Computed values

Calculations on an In atom (bonded to 6 O; 2.80 Å from the defect) at interstitial H (charge +1; as a hydroxyl; nearest metals Zn at 2.4 Å, In at 2.6 Å, In at 2.8 Å, In at 2.8 Å and In at 3.4 Å) in amorphous indium zinc oxide with an atomic In:Zn ratio of 2:1 with HSE06 on r2SCAN geometries (remark: such values missed their lab check, which had only other elements; a learned potential made the glass; includes a lasting rearrangement of the glass) yield a nuclear quadrupole interaction constant C_Q(¹¹⁵In) of -276 MHz.
With HSE06 on r2SCAN geometries, we obtain for an In atom (bonded to 7 O; 2.40 Å from the defect) at interstitial H (charge +1; as a hydroxyl; nearest metals In at 2.4 Å, In at 2.4 Å, In at 2.5 Å, In at 2.7 Å and In at 3.5 Å) in amorphous-phase In<sub>2</sub>O<sub>3</sub> (remark: such values missed their lab check, which had only other elements; a learned potential made the glass; the structure isn't a minimum in HSE06) a nuclear quadrupole interaction constant C_Q(¹¹⁵In) of -134 MHz.
With LAK on r2SCAN geometries, we obtain for an In atom (bonded to 5 O; to 6 O without the defect; 2.84 Å from the defect) at an O vacancy holding one H (charge +1; as H on metal; the missing O was bonded to 1 In and 2 Ga; nearest metals Ga at 1.6 Å, Ga at 2.8 Å, In at 2.8 Å, In at 2.9 Å and Zn at 3.2 Å) in amorphous In-Ga-Zn oxide (In:Ga:Zn = 1:2:1) (remark: such values missed their lab check, which had only other elements; a learned potential made the glass) a nuclear quadrupole interaction constant C_Q(¹¹⁵In) of 317 MHz.
Calculations on an In atom (bonded to 6 O; 3.75 Å from the defect) at interstitial H (charge -1; as a hydroxyl; nearest metals In at 2.4 Å, In at 2.7 Å, In at 2.8 Å, Ga at 2.9 Å and In at 3.4 Å) in non-crystalline In–Ga–Zn oxide with [In]:[Ga]:[Zn] = 10:1:1 with HSE06 on r2SCAN geometries (remark: such values missed their lab check, which had only other elements; a learned potential made the glass; the structure isn't a minimum in HSE06; it may ionize in a larger cell; metals trap two of the electrons, and in HSE06 such forms are almost never as stable as charge +1; includes a lasting rearrangement of the glass) yield a nuclear quadrupole interaction constant C_Q(¹¹⁵In) of 165 MHz.
With LAK on r2SCAN geometries, we obtain for an In atom (bonded to 4 O; 3.70 Å from the defect) at an O vacancy (charge +2; the missing O was bonded to 4 Zn; nearest metals Zn at 1.9 Å, Zn at 2.1 Å, Zn at 2.4 Å, Zn at 2.9 Å and Zn at 2.9 Å) in amorphous In-Zn oxide (In:Zn = 1:3) (remark: such values missed their lab check, which had only other elements; a learned potential made the glass) a nuclear quadrupole interaction constant C_Q(¹¹⁵In) of -235 MHz.
Calculations on an In atom (bonded to 6 O; 3.76 Å from the defect) at an O vacancy (charge 0; the missing O was bonded to 1 In and 3 Zn; nearest metals In at 1.8 Å, Zn at 1.9 Å, Zn at 2.1 Å, Zn at 2.7 Å and Zn at 3.7 Å) in amorphous In-Ga-Zn oxide (In:Ga:Zn = 5:1:6) with LAK on r2SCAN geometries (remark: such values missed their lab check, which had only other elements; a learned potential made the glass) yield a nuclear quadrupole interaction constant C_Q(¹¹⁵In) of 192 MHz.
Calculations on an In atom (bonded to 6 O at 2.14 to 2.28 Å) in non-crystalline In–Ga–Zn oxide with [In]:[Ga]:[Zn] = 2:1:3 (defect-free quenched configuration #6) with HSE06 on r2SCAN geometries (remark: such values missed their lab check, which had only other elements; a learned potential made the glass) yield a nuclear quadrupole interaction constant C_Q(¹¹⁵In) of -113 MHz.
With r²SCAN, we obtain for an In atom (bonded to 4 O; to 5 O without the defect; 3.95 Å from the defect) at an O vacancy holding two H (charge +2; as one H on metal and a hydroxyl; the missing O was bonded to 3 Ga; nearest metals Ga at 1.5 Å, Zn at 2.9 Å, Ga at 3.0 Å, Ga at 3.0 Å and Ga at 3.0 Å) in amorphous In-Ga-Zn oxide (In:Ga:Zn = 1:4:1) (remark: such values missed their lab check, which had only other elements; a learned potential made the glass; includes a lasting rearrangement of the glass) a nuclear quadrupole interaction constant C_Q(¹¹⁵In) of 371 MHz and an asymmetry η<sub>Q</sub> of the quadrupole coupling tensor of 0.76.
With r²SCAN, we obtain for an In atom (neighbours O at 2.00, 2.05, 2.09 and 2.13 Å; nearest metal Zn at 3.16 Å; 3.96 Å from the defect) at interstitial H (charge +1; as a hydroxyl; nearest metals In at 2.6 Å, In at 2.7 Å, In at 2.8 Å, In at 2.9 Å and In at 3.1 Å) in amorphous indium zinc oxide with an atomic In:Zn ratio of 5:1 (remark: such values missed their lab check, which had only other elements; a learned potential made the glass) a nuclear quadrupole interaction constant C_Q(¹¹⁵In) of -259 MHz and an asymmetry η<sub>Q</sub> of the quadrupole coupling tensor of 0.38.
Calculations on an In atom (bonded to 5 O; 3.59 Å from the defect) at an O vacancy holding one H (charge -1; as H on metal; the missing O was bonded to 1 In, 1 Ga and 1 Zn; nearest metals Ga at 1.5 Å, Zn at 1.7 Å, In at 2.3 Å, Zn at 3.0 Å and Zn at 3.3 Å) in low-density a-InGaZnO<sub>4</sub> (ρ = 5.24 g/cm³) with r²SCAN (remark: such values missed their lab check, which had only other elements; a learned potential made the glass; it may ionize in a larger cell; metals trap two of the electrons, and in HSE06 such forms are almost never as stable as charge +1; the sign means little, as η is near 1) yield a nuclear quadrupole interaction constant C_Q(¹¹⁵In) of -191 MHz and an asymmetry η<sub>Q</sub> of the quadrupole coupling tensor of 0.99.
Calculations on an In atom (bonded to 6 O; 3.28 Å from the defect) at interstitial H (charge -1; as H on metal; nearest metals Ga at 1.7 Å, In at 2.3 Å, Ga at 2.9 Å, Ga at 3.2 Å and In at 3.3 Å) in amorphous In-Ga oxide (In:Ga = 3:1) with HSE06 on r2SCAN geometries (remark: such values missed their lab check, which had only other elements; a learned potential made the glass; usually not the lowest form at this charge) yield a nuclear quadrupole interaction constant C_Q(¹¹⁵In) of 203 MHz.
Calculations on an In atom (bonded to 6 O at 2.08 to 2.39 Å) in amorphous In-Ga-Zn oxide (In:Ga:Zn = 3:1:1) (defect-free, quenched sample 8) with r²SCAN (remark: such values missed their lab check, which had only other elements; a learned potential made the glass) yield a nuclear quadrupole interaction constant C_Q(¹¹⁵In) of -225 MHz and an asymmetry η<sub>Q</sub> of the quadrupole coupling tensor of 0.18.
Calculations on an In atom (neighbours O at 2.08, 2.10, 2.18 and 2.20 Å; H at 1.76 Å; nearest metal Ga at 2.98 Å; 1.76 Å from the defect) at interstitial H (charge -1; as H on metal; nearest metals In at 1.8 Å, Ga at 2.5 Å, Ga at 2.7 Å, Ga at 2.9 Å and Ga at 3.0 Å) in amorphous indium gallium oxide with an atomic In:Ga ratio of 1:5 with r²SCAN (remark: such values missed their lab check, which had only other elements; a learned potential made the glass; usually not the lowest form at this charge; the sign means little, as η is near 1) yield a nuclear quadrupole interaction constant C_Q(¹¹⁵In) of 411 MHz and an asymmetry η<sub>Q</sub> of the quadrupole coupling tensor of 0.96.
With r²SCAN, we obtain for an In atom (bonded to 5 O; 3.41 Å from the defect) at an O vacancy holding one H (charge -1; as H on metal; the missing O was bonded to 2 In and 1 Ga; nearest metals Ga at 1.9 Å, In at 2.3 Å, In at 2.5 Å, In at 3.6 Å and Ga at 3.7 Å) in amorphous indium gallium oxide with an atomic In:Ga ratio of 1:1 (remark: such values missed their lab check, which had only other elements; a learned potential made the glass; it may ionize in a larger cell; metals trap two of the electrons, and in HSE06 such forms are almost never as stable as charge +1; the sign means little, as η is near 1) a nuclear quadrupole interaction constant C_Q(¹¹⁵In) of -103 MHz and an asymmetry η<sub>Q</sub> of the quadrupole coupling tensor of 0.90.
Calculations on an In atom (with a share of the trapped electrons; neighbours O at 2.13, 2.17, 2.31 and 2.51 Å; nearest metal In at 2.84 Å; 1.59 Å from the defect) at an O vacancy holding one H (charge -1; as H on metal; the missing O was bonded to 2 In and 2 Zn; nearest metals In at 1.6 Å, In at 2.0 Å, Zn at 2.1 Å, Zn at 3.2 Å and Zn at 3.5 Å) in amorphous In-Ga-Zn oxide (In:Ga:Zn = 5:1:3) with LAK on r2SCAN geometries (remark: such values missed their lab check, which had only other elements; a learned potential made the glass; metals trap two of the electrons, and in HSE06 such forms are almost never as stable as charge +1) yield a nuclear quadrupole interaction constant C_Q(¹¹⁵In) of 285 MHz and an asymmetry η<sub>Q</sub> of the quadrupole coupling tensor of 0.82.
Calculations on an In atom (bonded to 6 O; 3.41 Å from the defect) at interstitial H (charge -1; as H on metal; nearest metals In at 1.8 Å, In at 2.0 Å, In at 3.0 Å, In at 3.4 Å and Ga at 3.5 Å) in amorphous indium gallium oxide with an atomic In:Ga ratio of 2:1 with r²SCAN (remark: such values missed their lab check, which had only other elements; a learned potential made the glass; usually not the lowest form at this charge; includes a lasting rearrangement of the glass) yield a nuclear quadrupole interaction constant C_Q(¹¹⁵In) of -165 MHz and an asymmetry η<sub>Q</sub> of the quadrupole coupling tensor of 0.35.